DFT results

Within HSE06 (Psi4), the insertion AlH + H3Si–NH2 → H3Si–AlH–NH2 is found to have a binding energy E_b of the complex of 53.82 kJ mol⁻¹ and a ΔE_rxn of -178.85 kJ mol⁻¹.

oxygen adsorbed on W(110) after dosing 1000 L O2 at 350 K was studied in PET-MAD (a learned potential), where its adsorption energy of the last-adsorbed oxygen atoms equals -4.42 eV and its average adsorption energy per O atom equals -4.78 eV.